crystal, space group, method, volume [Å³ per atom]
LiAg3Se2, Pn-3m, r²SCAN+rVV10, 21
Mg₁₅AlTe₈Se₈, Cm, HSEsol, 29